Calculations on tetragonal SnGe4C [I-4m2] with DFT-LDA yield an average DOS within approximately ±0.2 eV of the Fermi level of 0.209 states/eV per atom.
Calculations on Mn_Fe (site 1 of 4) in rhombohedral ScTi3Fe8 [R3m] (on 1 of 24 sublattice sites) with r2SCAN meta-GGA (remark: doubtful) yield an a of 4.867 Å, a c of 23.96 Å, an average of the 6 shortest interatomic distances from the doping site of 2.482 Å and a relative variation of the volume per atom of 0.330 %.
Calculations on the (010) surface of TeO2 [Fdd2] (10.6 Å film) with HSEsol+SOC (remark: doubtful: it includes the strain energy of another functional's geometry) yield a surface formation energy of 0.48 J/m².
With r2SCAN+SOC, we obtain for orthorhombic Sc5Sb4Se [Immm] an average DOS within approximately ±0.4 eV of the Fermi level of 0.291 states/eV per atom.
With r2SCAN+rVV10, we obtain for Sn_Ni in Ni3Sn-type Ni3In (on 1 of 18 sublattice sites) (remark: doubtful) a M_tot per cell of 0.000 Bohr magnetons.
Calculations on a (001)-oriented surface of monoclinic Sn2GeSi [P21/m] (H-terminated 20.9 Å slab) with PBEsol+D3(BJ) yield a theoretical energy gap of 0.23 eV.
Calculations on RuPb2 [P42/mnm] with DFT (PBEsol) yield a bulk modulus K of 89 GPa.
With DFT (PBEsol), we obtain for neutral V_Br (site 2 of 3) in monoclinic Sr4BiBr5 [C2/m] (supercell of 30 atoms) a theoretical gap between the highest occupied and lowest unoccupied levels of 0.291 eV.